DFT results

Crystal	System	Theory	Remark	Free-surface segregation energy from an interstitial site in bulk W (negative if bound) (solute at its most stable site on either fracture surface) [eV]
oxygen at the Σ13 (510)[001] symmetric tilt boundary of body-centered cubic W	one segregated atom for every 0.77 nm² of boundary	r2SCAN meta-GGA	not checked against measurements; the fracture surfaces are metastable	-5.57